Simulation summary

a mean-field microkinetic model on rev-vdW-DF2 (worse than guessing on published processes) predicts that thermal ALD cycle WOCl$_{4}$/purge/O$_{2}$/purge/CH$_{3}$OH/purge for W growth on W(110) (doses: 10 Pa for 2 s then 100 Pa for 10 s then 100 Pa for 10 s, with 5 s purges) (remark: this model missed its lab check; saturation is unsure, as dense layers rebuild the surface; no growth of W, with solid W17O47 favoured; that may be false, as this functional puts deposition too far uphill) has a net growth per cycle (GPC) of W at 100 °C of 0.00 atoms/nm², a net growth per cycle (GPC) of W at 200 °C of 0.00 atoms/nm², a net growth per cycle (GPC) of W at 300 °C of 0.00 atoms/nm² and a net growth per cycle (GPC) of W at 400 °C of 0.00 atoms/nm².